[PBE0-D3(BJ)//ωB97X-D3(BJ)] gaseous GaCl2(hmds), name: (bis(trimethylsilyl)amido)dichlorogallium: vertical ionization energy = 8.68 eV
[CCSD(T)//ωB97X-D3(BJ)] gaseous RhCp(N2), name: (cyclopentadienyl)(dinitrogen)rhodium (remark: not checked against measurements; a ground state's spin is unsure): vertical ionization energy = 6.66 eV, adiabatic ionization energy = 6.41 eV, vertical electron affinity = 0.96 eV, adiabatic electron affinity = 1.28 eV
[B2GP-PLYP-D3(BJ)//ωB97X-D3(BJ)] gaseous Y(OAc)3, name: tris(acetato)yttrium (remark: not checked against measurements; an electronic state is unsure): vertical ionization energy = 11.04 eV
[CCSD(T)//ωB97X-D3(BJ)] gaseous SiCl2(thf), name: dichloro(tetrahydrofuran)silicon (remark: not checked against measurements): vertical ionization energy = 8.40 eV, adiabatic ionization energy = 7.41 eV, adiabatic electron affinity (the anion is in loosely held pieces) = 0.69 eV, anion vertical detachment energy (the anion is in loosely held pieces) = 1.68 eV